Compound & Symmetry & System & Method & Remark & Result \\
\hline
TaVCo3Cu & #160 & - & r2SCAN+rVV10 & doubtful: the cells may be in different spin or electronic states, so their differences needn't come from the stated change & near-Fermi-level density of states (DOS, window half-width ≈ 0.2 eV) 1.111 states/eV per atom \\
α-WC & - & - & WC & - & near-Fermi-level density of states (DOS, window half-width ≈ 0.2 eV) 0.148 states/eV per atom \\
C12H12Te4 & C2/m & at 4.5 GPa & HSE06+D3 & - & calculated band gap 0.68 eV \\
Ba3ZrTi2O9 & Pmm2 & +3% biaxial strain in the (010) plane, other dimensions held & DFT (r2SCAN) & - & calculated band gap 2.49 eV \\
C6H4Br2O2Te & Pc & on the lattice of C6H4Br2O2Se & r2SCAN+D3(BJ) & - & harmonic mean of the directional hole effective masses 1.739 m_e \\
Ba2SrV2O8 & #166 & - & evGW0@PBEsol & - & calculated min. direct gap 6.919 eV \\
Sn2Ge2SeSTe2 & Pm & at 1 GPa & DFT (r2SCAN) & - & calculated min. direct gap 0.398 eV \\
MnTiF6 & #148 & - & DFT-PBEsol & - & cell volume per atom 14.5 Å3/atom \\